DFT results

r2SCAN meta-GGA predicts that yttrium scandium sulfide (Y3Sc5S8) (R-3m) has a cell parameter a of 7.543 Å and a lattice parameter c of 18.54 Å.
DFT-LDA predicts that a sheet of In2Sb2Se3Te3 (C2/m) (2 layers) has an ionization energy of 5.40 eV.
DFT-LDA gives a sheet of MgZnBi (C2/m) (1 layer) (remark: doubtful) a work function Φ of 4.27 eV.
HSE06 hybrid DFT gives the (100) surface plane of Sr-Mg-Pd-Ga compound SrMgPd2Ga (I-4m2) (4.2 Å film) (remark: doubtful) a mean density of states in a window of roughly ±0.2 eV centred on EF of 0.394 states/eV per atom.
DFT (PBEsol) gives Zn2Ti2In3ScN2 (Fmmm) an enthalpy of formation of -0.25 eV per atom.
PET-OMat-S (machine-learned potential) gives the (10-10) surface of MgCuP (P63mc) (6.8 Å film) a surface energy per unit area of 1.10 J/m^2.
HSE06 hybrid DFT predicts that a Cr dopant on a Si site in magnesium metasilicate post-perovskite (16.7% Cr) has a cell parameter a of 2.706 Å, a cell length b of 9.112 Å, a lattice parameter c of 6.698 Å, a mean dopant–neighbour distance over the 6 closest atoms of 1.889 Å and a change in average atomic volume of 2.087 %.
r2SCAN meta-GGA predicts that Hf4TiC5 (I4/m) has an enthalpy of formation of -1.09 eV per atom.
r2SCAN meta-GGA predicts that the (010) surface of SbAlTe3 (P21/m) (8.1 Å film) has a surface energy per unit area of 0.08 J/m^2.
r2SCAN meta-GGA predicts that an As dopant on a Fe site in cubic FeBaO3 (1 in 7) (remark: doubtful: the result may have an error that comes from the set-up or the analysis) has a maximum local spin moment of 3.439 μB.
WC gives the (110) surface of KTlCl2 (Fm-3m) (5.3 Å film) a calculated band gap of 3.93 eV.
r2SCAN meta-GGA gives gold indium antimonide (Au4In2Sb) (R-3m) (remark: doubtful: it relaxed to a cell whose proportions differ from the given one's by over 8%) a volume per atom of 22.2 Å³/atom.
DFT (PBEsol) gives a neutral vanadium vacancy (next to 2 Ti) in Ti-V-Sn compound TiV5Sn2 (P-4m2) (32-atom cell) a mean density of states in a window of roughly ±0.4 eV centred on EF of 1.285 states/eV per atom.
DFT (PBEsol) gives the (100) surface of ZrTa2C (Cmmm) (7.2 Å film) a surface energy per unit area of 2.40 J/m^2.
r²SCAN+SOC gives Ce substituting for Ba in rock-salt BaO (Fm-3m) (25% Ce) (remark: doubtful: the moment doesn't fit the electron count, so bands are partly filled on this k-mesh) a cell spin magnetic moment of 1.388 μB, a maximum local spin moment of 1.060 μB and a magnitude of the largest atomic orbital magnetic moment of 0.192 μB.
HSE06 hybrid DFT predicts that the (11-20) surface plane of epsilon-indium sulfide (6.6 Å film) has a calculated direct gap Eg,dir of 1.850 eV. In experiments on bulk In2S3 (β, I41/amd), the smallest direct gap is 2.0 eV (300 K, optical).
r2SCAN meta-GGA gives an O dopant on a Cl site in KCl (potassium chloride) (25% O) a calculated widest gap in the density of states around EF of 3.760 eV and a calculated electronic gap between occupied and empty levels of 0.000 eV. Experiment gives undoped KCl (rocksalt, Fm-3m) a band gap of 8.4 eV.
PET-OMAD-S (machine-learned potential) gives lanthanum yttrium bismuth telluride (LaY2BiTe2) (C2/m) a volume per atom of 30.3 Å³/atom.
mBEEF gives the (010) surface plane of cesium rhodium oxide (Cs4RhO4) (C2/m) (13.2 Å film) a net spin moment of 0.33 Bohr magnetons per atom.
HSE06 hybrid DFT gives the (100) surface plane of Ca-Pt-Al compound CaPtAl (P4/nmm) (4.2 Å film) (remark: doubtful) a mean density of states in a window of roughly ±0.2 eV centred on EF of 0.432 states/eV per atom.
DFT (PBEsol) gives Zr5Te4 (I4/m) a mean density of states in a window of roughly ±0.4 eV centred on EF of 0.647 states/eV per atom.
r2SCAN meta-GGA predicts that the Fe-Ni-Ga compound Fe8NiGa3 (P-1) (middle pair) has a mean density of states in a window of roughly ±0.4 eV centred on EF of 0.572 states/eV per atom, an electron spin polarization in an energy window around EF of -41.25 %, a cell spin magnetic moment of 41.81 μB and a maximum local spin moment of 2.806 μB.
r²SCAN+SOC predicts that the (110) surface plane of La-Ir-Au compound La3IrAu (Cmcm) (11.9 Å film) has a work function Φ of 2.80 eV.
DFT (PBEsol) predicts that a neutral interstitial O atom in Li4Cs2AsSb (Pmm2) (32-atom cell) has a calculated widest gap in the density of states around EF of 0.886 eV and a calculated electronic gap between occupied and empty levels of 0.886 eV.
rev-vdW-DF2 gives a neutral Se vacancy (site 5 of 8) in tantalum titanium tin selenide (TaTi2SnSe8) (P3m1) (36-atom cell, from the pure elements) (remark: doubtful: it includes the strain energy of another functional's geometry) a formation energy of 2.79 eV.
r²SCAN+rVV10 predicts that RuBr3 (P63/mcm) has a mean density of states in a window of roughly ±0.4 eV centred on EF of 0.698 states/eV per atom.
MS-B86bl gives LaYN2 (P4/mmm) a volume per atom of 16.8 Å³/atom.
DFT (PBEsol) predicts that Mg5Ga2 (pentamagnesium digallide) (C2/c) has a mean density of states in a window of roughly ±0.4 eV centred on EF of 0.340 states/eV per atom.
r2SCAN meta-GGA gives the (11-20) surface plane of YLaAsSb (R3m) (8.6 Å film) an E_vac − E_CBM of 3.60 eV.
DFT (PBEsol) gives a neutral Bi vacancy (site 2 of 3) in PbBi3Fe3TiO12 (P1) (40-atom cell) (remark: not the ground state) a calculated electronic gap between occupied and empty levels of 0.052 eV.
r2SCAN meta-GGA predicts that lanthanum yttrium lutetium nitride (LaY3Lu2N6) (C2) (remark: doubtful) has a me* of 0.21 m_e.
r²SCAN+D3(BJ) predicts that LuYCl2Br4 (C2) has an enthalpy of formation of -2.43 eV per atom.